PBE+D3(BJ) run on rhombohedral MoSTe (No. 160), ε_biax = +2.4% in the (0001) plane finished: volume = 21 Å³ per atom
SevenNet-0 (machine-learned potential) run on rhombohedral Ba4HgCdSn2 (No. 166) finished: volume = 38 Å³ per atom